## Cu2MgSn3S8 (space group R-3m)
HSE06 + spin-orbit coupling results
number density of carriers of each sign without doping at 900 K: 3.9e+16 per cm³

## KTl (space group P6$_{3}$/mmc)
r2SCAN + spin-orbit coupling results
remark: The undoped crystal's own electrons and holes change the coefficient by 10 μV/K or more up to 10²⁰ per cm³ at 300 K, up to 10²⁰ at 600 K and up to 10²⁰ at 900 K, and the second set's often at heavier doping and lower temperature too. Those values, of which some even have their sign reversed, hang on the overlap, and on giving electrons and holes the same relaxation time. r2SCAN can close a real gap. HSE06 gives these bands no gap
number density of carriers of each sign without doping at 300 K: 1.7e+19 per cm³
number density of carriers of each sign without doping at 600 K: 6e+19 per cm³
number density of carriers of each sign without doping at 900 K: 1.4e+20 per cm³

## CaGa$_{2}$As$_{2}$ (space group P6$_{3}$/mmc)
r2SCAN + spin-orbit coupling results
remark: The undoped crystal's own electrons and holes change the coefficient by 10 μV/K or more up to 10¹⁸ per cm³ at 600 K and up to 10¹⁹ at 900 K, and the second set's often at heavier doping and lower temperature too. Those values hang on the gap, and on giving electrons and holes the same relaxation time. r2SCAN usually makes a gap too narrow. HSE06 gives these bands a gap of 0.47 eV
number density of carriers of each sign without doping at 300 K: 3.1e+16 per cm³
number density of carriers of each sign without doping at 600 K: 1.2e+18 per cm³
number density of carriers of each sign without doping at 900 K: 5.6e+18 per cm³

## Ca$_{3}$Rh(CN)$_{3}$ (space group P6$_{3}$/m)
r2SCAN + spin-orbit coupling results
remark: The undoped crystal's own electrons and holes change the coefficient by 10 μV/K or more up to 10¹⁸ per cm³ at 600 K and up to 10¹⁹ at 900 K, and the second set's often at heavier doping and lower temperature too. Those values, of which some even have their sign reversed, hang on the gap, and on giving electrons and holes the same relaxation time. r2SCAN usually makes a gap too narrow. HSE06 gives these bands a gap of 1.29 eV
number density of carriers of each sign without doping at 600 K: 1.1e+17 per cm³
number density of carriers of each sign without doping at 900 K: 2.8e+18 per cm³

## ZrSe$_{3}$ (space group Cmcm)
r2SCAN + spin-orbit coupling results
remark: The undoped crystal's own electrons and holes change the coefficient by 10 μV/K or more up to 10¹⁹ per cm³ at 600 K and up to 10²⁰ at 900 K, and the second set's often at heavier doping and lower temperature too. Those values, of which some even have their sign reversed, hang on the gap, and on giving electrons and holes the same relaxation time. r2SCAN usually makes a gap too narrow. HSE06 gives these bands a gap of 0.91 eV
number density of carriers of each sign without doping at 300 K: 1.7e+15 per cm³
number density of carriers of each sign without doping at 600 K: 8.5e+17 per cm³
number density of carriers of each sign without doping at 900 K: 8.8e+18 per cm³

## AuAsS (space group Pca21)
r2SCAN + spin-orbit coupling results
remark: The undoped crystal's own electrons and holes change the coefficient by 10 μV/K or more up to 10¹⁸ per cm³ at 600 K and up to 10¹⁹ at 900 K, and the second set's often at heavier doping and lower temperature too. Those values hang on the gap, and on giving electrons and holes the same relaxation time. r2SCAN usually makes a gap too narrow. HSE06 gives these bands a gap of 0.84 eV
number density of carriers of each sign without doping at 300 K: 9.7e+14 per cm³
number density of carriers of each sign without doping at 600 K: 5e+17 per cm³
number density of carriers of each sign without doping at 900 K: 5.8e+18 per cm³

## Zr$_{2}$FePdBi$_{2}$ (space group I$\bar{4}$2d)
r2SCAN + spin-orbit coupling results
remark: The undoped crystal's own electrons and holes change the coefficient by 10 μV/K or more up to 10¹⁸ per cm³ at 600 K and up to 10¹⁹ at 900 K, and the second set's often at heavier doping and lower temperature too. Those values, of which some even have their sign reversed, hang on the gap, and on giving electrons and holes the same relaxation time. HSE06 gives these bands a gap of 1.00 eV
number density of carriers of each sign without doping at 600 K: 2.3e+17 per cm³
number density of carriers of each sign without doping at 900 K: 5.4e+18 per cm³

## orthorhombic GeS (space group Pnma)
r2SCAN + spin-orbit coupling results
number density of carriers of each sign without doping at 600 K: 2.9e+14 per cm³
number density of carriers of each sign without doping at 900 K: 4.6e+16 per cm³

## Tl$_{4}$GeS$_{4}$ (space group Cc)
r2SCAN + spin-orbit coupling results
number density of carriers of each sign without doping at 900 K: 6.8e+15 per cm³

## Cu$_{2}$CdSiSe$_{3}$S (space group Cm)
r2SCAN + spin-orbit coupling results
remark: The undoped crystal's own electrons and holes change the coefficient by 10 μV/K or more up to 10¹⁸ per cm³ at 900 K, and the second set's often at heavier doping and lower temperature too. Those values hang on the gap, and on giving electrons and holes the same relaxation time. r2SCAN usually makes a gap too narrow. HSE06 gives these bands a gap of 1.64 eV
number density of carriers of each sign without doping at 600 K: 4.9e+15 per cm³
number density of carriers of each sign without doping at 900 K: 2e+17 per cm³

## Ti$_{2}$Pt$_{2}$InSb (space group I$\bar{4}$2d)
r2SCAN + spin-orbit coupling results
remark: The undoped crystal's own electrons and holes change the coefficient by 10 μV/K or more up to 10¹⁸ per cm³ at 600 K and up to 10¹⁹ at 900 K, and the second set's often at heavier doping and lower temperature too. Those values hang on the gap, and on giving electrons and holes the same relaxation time
number density of carriers of each sign without doping at 600 K: 1.2e+17 per cm³
number density of carriers of each sign without doping at 900 K: 4.2e+18 per cm³

## Tl2CdSnTe4 (space group I-42m)
HSE06 + spin-orbit coupling results
number density of carriers of each sign without doping at 600 K: 5.1e+16 per cm³
number density of carriers of each sign without doping at 900 K: 9.8e+17 per cm³

## Ag$_{2}$CuVTe$_{4}$ (space group P$\bar{4}$2m)
r2SCAN + spin-orbit coupling results
remark: The undoped crystal's own electrons and holes change the coefficient by 10 μV/K or more up to 10¹⁸ per cm³ at 600 K and up to 10¹⁹ at 900 K, and the second set's often at heavier doping and lower temperature too. Those values hang on the gap, and on giving electrons and holes the same relaxation time. r2SCAN usually makes a gap too narrow
number density of carriers of each sign without doping at 300 K: 1.2e+15 per cm³
number density of carriers of each sign without doping at 600 K: 9.7e+17 per cm³
number density of carriers of each sign without doping at 900 K: 1.3e+19 per cm³

## IrSbAs (space group P21/c)
HSE06 + spin-orbit coupling results
number density of carriers of each sign without doping at 600 K: 8e+14 per cm³
number density of carriers of each sign without doping at 900 K: 1.1e+17 per cm³

## AgAlGeSe$_{4}$ (space group I$\bar{4}$)
r2SCAN + spin-orbit coupling results
number density of carriers of each sign without doping at 900 K: 3.5e+15 per cm³

## ZnInGaTe$_{2}$Se$_{2}$ (space group C2)
r2SCAN + spin-orbit coupling results
number density of carriers of each sign without doping at 600 K: 1.5e+14 per cm³
number density of carriers of each sign without doping at 900 K: 1.8e+16 per cm³

## ScGeSe3 (space group Cmc21)
HSE06 + spin-orbit coupling results
number density of carriers of each sign without doping at 300 K: 1.9e+21 per cm³
number density of carriers of each sign without doping at 600 K: 1.9e+21 per cm³
number density of carriers of each sign without doping at 900 K: 2e+21 per cm³

## Y$_{2}$GeNbN$_{5}$ (space group Cmc2$_{1}$)
HSE06 + spin-orbit coupling results
number density of carriers of each sign without doping at 600 K: 1.2e+15 per cm³
number density of carriers of each sign without doping at 900 K: 8.7e+16 per cm³

## open-framework Si (Si24)
HSE06 + spin-orbit coupling results
number density of carriers of each sign without doping at 600 K: 2.2e+15 per cm³
number density of carriers of each sign without doping at 900 K: 1.1e+17 per cm³

## enargite-type Cu$_{3}$SbS$_{4}$
HSE06 + spin-orbit coupling results
number density of carriers of each sign without doping at 300 K: 5.5e+14 per cm³
number density of carriers of each sign without doping at 600 K: 2.1e+17 per cm³
number density of carriers of each sign without doping at 900 K: 2.8e+18 per cm³

## Ba$_{2}$SiP$_{2}$ (space group P2$_{1}$/c)
r2SCAN + spin-orbit coupling results
remark: The undoped crystal's own electrons and holes change the coefficient by 10 μV/K or more up to 10¹⁸ per cm³ at 600 K and up to 10¹⁹ at 900 K, and the second set's often at heavier doping and lower temperature too. Those values, of which some even have their sign reversed, hang on the gap, and on giving electrons and holes the same relaxation time. r2SCAN usually makes a gap too narrow. HSE06 gives these bands a gap of 0.80 eV
number density of carriers of each sign without doping at 300 K: 4.2e+14 per cm³
number density of carriers of each sign without doping at 600 K: 2.8e+17 per cm³
number density of carriers of each sign without doping at 900 K: 3.7e+18 per cm³

## BaNb$_{2}$O$_{4}$ (space group Pbcm)
HSE06 + spin-orbit coupling results
number density of carriers of each sign without doping at 900 K: 2e+16 per cm³

## CaSn$_{4}$Te$_{5}$ (space group I4/mmm)
HSE06 + spin-orbit coupling results
number density of carriers of each sign without doping at 300 K: 6.8e+15 per cm³
number density of carriers of each sign without doping at 600 K: 6.1e+17 per cm³
number density of carriers of each sign without doping at 900 K: 4.5e+18 per cm³

## CsAg$_{3}$S$_{2}$ (space group C2/m)
r2SCAN + spin-orbit coupling results
remark: The undoped crystal's own electrons and holes change the coefficient by 10 μV/K or more up to 10¹⁸ per cm³ at 600 K and up to 10¹⁹ at 900 K, and the second set's often at heavier doping and lower temperature too. Those values, of which some even have their sign reversed, hang on the gap, and on giving electrons and holes the same relaxation time. r2SCAN usually makes a gap too narrow. HSE06 gives these bands a gap of 1.31 eV
number density of carriers of each sign without doping at 600 K: 4.6e+16 per cm³
number density of carriers of each sign without doping at 900 K: 9.5e+17 per cm³

## SnO (space group Pmn2$_{1}$)
r2SCAN + spin-orbit coupling results
number density of carriers of each sign without doping at 900 K: 3.4e+15 per cm³

## Al2Te5 (space group I4/m)
r2SCAN + spin-orbit coupling results
remark: The undoped crystal's own electrons and holes change the coefficient by 10 μV/K or more up to 10¹⁸ per cm³ at 900 K, and the second set's often at heavier doping and lower temperature too. Those values hang on the gap, and on giving electrons and holes the same relaxation time. r2SCAN usually makes a gap too narrow. HSE06 gives these bands a gap of 1.58 eV
number density of carriers of each sign without doping at 900 K: 7e+16 per cm³

## MgGa$_{2}$SnN$_{4}$ (space group I$\bar{4}$2m)
r2SCAN + spin-orbit coupling results
number density of carriers of each sign without doping at 900 K: 2.1e+15 per cm³

## BiInTe$_{3}$ (space group P2$_{1}$/m)
r2SCAN + spin-orbit coupling results
remark: The undoped crystal's own electrons and holes change the coefficient by 10 μV/K or more up to 10¹⁹ per cm³ at 300 K, up to 10²⁰ at 600 K and up to 10²⁰ at 900 K, and the second set's often at heavier doping and lower temperature too. Those values, of which some even have their sign reversed, hang on the gap, and on giving electrons and holes the same relaxation time. r2SCAN usually makes a gap too narrow. HSE06 gives these bands a gap of 0.24 eV
number density of carriers of each sign without doping at 300 K: 1.7e+18 per cm³
number density of carriers of each sign without doping at 600 K: 1.7e+19 per cm³
number density of carriers of each sign without doping at 900 K: 4.7e+19 per cm³

## Ag$_{2}$BeSnSe$_{4}$ (space group I$\bar{4}$2m)
r2SCAN + spin-orbit coupling results
remark: The undoped crystal's own electrons and holes change the coefficient by 10 μV/K or more up to 10¹⁸ per cm³ at 300 K, up to 10¹⁹ at 600 K and up to 10²⁰ at 900 K, and the second set's often at heavier doping and lower temperature too. Those values, of which some even have their sign reversed, hang on the gap, and on giving electrons and holes the same relaxation time. r2SCAN usually makes a gap too narrow. HSE06 gives these bands a gap of 0.64 eV
number density of carriers of each sign without doping at 300 K: 2e+17 per cm³
number density of carriers of each sign without doping at 600 K: 3.5e+18 per cm³
number density of carriers of each sign without doping at 900 K: 1.6e+19 per cm³

## SrZrN$_{2}$ (space group R$\bar{3}$m)
HSE06 + spin-orbit coupling results
number density of carriers of each sign without doping at 600 K: 7.7e+14 per cm³
number density of carriers of each sign without doping at 900 K: 6.6e+16 per cm³

## MgPdPt$_{2}$O$_{6}$ (space group Cmmm)
r2SCAN + spin-orbit coupling results
remark: The undoped crystal's own electrons and holes change the coefficient by 10 μV/K or more up to 10¹⁹ per cm³ at 900 K, and the second set's often at heavier doping and lower temperature too. Those values hang on the gap, and on giving electrons and holes the same relaxation time. r2SCAN usually makes a gap too narrow. HSE06 gives these bands a gap of 2.18 eV
number density of carriers of each sign without doping at 600 K: 3.7e+16 per cm³
number density of carriers of each sign without doping at 900 K: 1.6e+18 per cm³

## ordered InAs$_{0.25}$P$_{0.75}$ (space group P$\bar{4}$3m)
r2SCAN + spin-orbit coupling results
remark: The undoped crystal's own electrons and holes change the coefficient by 10 μV/K or more up to 10¹⁸ per cm³ at 900 K, and the second set's often at heavier doping and lower temperature too. Those values hang on the gap, and on giving electrons and holes the same relaxation time. r2SCAN usually makes a gap too narrow. HSE06 gives these bands a gap of 1.10 eV
number density of carriers of each sign without doping at 600 K: 4.6e+15 per cm³
number density of carriers of each sign without doping at 900 K: 1.2e+17 per cm³